Calculated properties

gas-phase reaction Ga(mmp) → Ga + mmp, mmp: 1-methoxy-2-methyl-2-propoxo by CCSD(T)//PBE0-D3(BJ) (remark: not checked against measurements) -> BDE_298 432.2 kJ mol⁻¹